DFT results

Crystal; System; Theory; Remark; Result
dissociative electron ionisation of an isolated POBr molecule into PO⁺, atomic bromine and 2 outgoing electrons; -; CCSD(T)//ωB97X-D3(BJ); not checked against measurements; thermochemical threshold energy at 0 K 11.36 eV
adsorbate-free Mo(110); "C atom (bonded to 3 C and Ru; C-C 1.43 to 1.50 Å, C-Ru 2.16 Å) of intact adsorbed (2,4-dimethylpentadienyl)(ethylcyclopentadienyl)ruthenium, adsorbed at an areal density of 0.89/nm²"; r²SCAN on r²SCAN+rVV10 geometries; partly dissociated, with a bond stretched by over 18%; "Bader charge of C (ground state) -0.08 e; Bader charge of C (with the core hole, counting its charge) -1.21 e; adsorbate's gain of Bader electrons with the core hole (which overstates the charge transfer) 0.87"
amorphous oxide with a metal composition of In:Ga:Zn = 1:3:6; "Zn atom (bonded to 5 O; 2.73 Å from the defect) at interstitial H (charge -1; as a hydroxyl; nearest metals Zn at 2.3 Å, Zn at 2.4 Å, Ga at 2.4 Å, Zn at 2.7 Å and Zn at 2.9 Å)"; HSE06 on r²SCAN geometries; "such values missed their lab check; a learned potential made the glass; metals trap two of the electrons, and in HSE06 such forms are almost never as stable as charge +1"; quadrupole coupling C_Q of ⁶⁷Zn 25.0 MHz
scission of surface-bound CH3C(O)NC into surface-bound CH3CO and CN on Cu(111); -; harmonic transition-state theory on optB88-vdW//rev-vdW-DF2; the same calculation in rev-vdW-DF2 missed its lab check on barriers; "log10 of the forward rate constant in s⁻¹ (200 °C) 1.0; log10 of the forward rate constant in s⁻¹ (300 °C) 3.1; log10 of the forward rate constant in s⁻¹ (400 °C) 4.5; log10 of the backward rate constant in s⁻¹ (300 °C, per site at unit coverages) 4.5"
antiperovskite Y3AlC; structure optimized with r2SCAN; DFT (r2SCAN); its Fermi surface is small, so slight doping could change this greatly; mean Fermi velocity 2.65 ×10⁵ m/s
Si-rich a-SiN:H with 13 at.% H (Si52N56H16 model); reaction Si-N + H2 → Si-H + H-N of one molecule with one Si-N bond, encounter complex before reaction at one 1.85 Å bond selected for a low-lying TS, attacked Si centre with 4 N ligands, departing N linked to 3 Si at 110° and 131° to that bond; r²SCAN+rVV10; the glass is a bond-switching model; "Bader charge of the attacked Si 3.03 e; Bader charge of the leaving N -2.25 e; Bader charge of the molecule's attacking H -0.01 e; Bader charge of the transferred H 0.00 e"
gas-phase reaction Al(dmap)3 → Al(dmap)2 + dmap; dmap: 1-dimethylamino-2-propoxo; ωB97M(2)//PBE0-D3(BJ); not checked against measurements; bond dissociation enthalpy at 298 K 512.9 kJ/mol
β-Si3N4; silicon–titanium defect pair (Si_N–Ti_Si), charge +3, Cs symmetry, local vibrational mode: the highest of 4, mainly a stretch of N-Si; HSE06 at r²SCAN's lattice; may lie within the host's longitudinal optical band; harmonic wavenumber 1143 cm-1
reactant-complex minimum on the gas-phase potential energy surface for SiCl3(CH2CH2CH3) + Si(OCH3)(OSiH3)3 → Si(OSiH3)3(OSiCl2(CH2CH2CH3)) + CH3Cl; "singlet; second reactant: a molecular model of a methoxy group; surface modeled: silica"; ωB97X-D3(BJ); -; "C-Cl distance (bond that the reaction forms) 3.58 Å; C-Cl Mayer bond order (bond that the reaction forms) 0.00"
Cu-segregated Ru(0001)/wz-AlN(000-1) coincidence interface, N-terminated; area per solute 0.76 nm², supercell with 4:3 surface cells, rotation angle 30°, in-plane strains in AlN of 0.5% and 0.5%; DFT-PBEsol; "not checked against measurements; an idealized interface, with no sites tried inside the AlN"; segregation energy from a substitutional site in bulk Ru (negative if bound) (most stable site) -0.67 eV
CF3COOH adsorbed on bare Ru(0001); coverage 0.99 per nm², intact; rev-vdW-DF2; the same calculation in r2SCAN+rVV10 missed its lab check; adsorption energy (negative if bound) -1.11 eV
gaseous Ru(allyl)Cl(CO)2; name: (allyl)dicarbonylchlororuthenium; ωB97M-V//ωB97X-D3(BJ); -; root-mean-square radius of the extra electron's orbital in the relaxed anion 1.9 Å
second transition state in the aqueous cleavage of the Si-O bond of Si(OH)3-OAl(OH)3⁻ (a cluster model of a silicate of Al) by OH⁻; "3 further explicit waters, etchant at 1 mol/L, associative path; at this point: H transfer"; B3LYP-D4/C-PCM; continuum solvation is poor at so high a charge; "Si-O distance (bond to the leaving group) 1.891 Å; magnitude of the imaginary frequency 352 cm-1"
the gas-phase dissociative electron attachment e⁻ + TeCl(NCO) → TeCl + NCO⁻; -; CCSD(T)//ωB97X-D3(BJ); not checked against measurements; thermochemical threshold energy at 0 K -1.07 eV
bcc Ta Σ11[1-10](113) symmetric tilt GB; -; DFT-PBEsol; not checked against measurements; work of separation 4.61 J/m²
amorphous oxide with a metal composition of In:Ga:Zn = 4:1:1; Ga atom (bonded to 4 O at 1.83 to 1.88 Å), defect-free quenched configuration #1; LAK on r²SCAN geometries; "such values missed their lab check; a learned potential made the glass"; quadrupole coupling C_Q of ⁷¹Ga -12.9 MHz